Computed values

Ta2O3I4 [C2/m] | r2SCAN+D4 | volumetric mass density: 6.08 g cm⁻³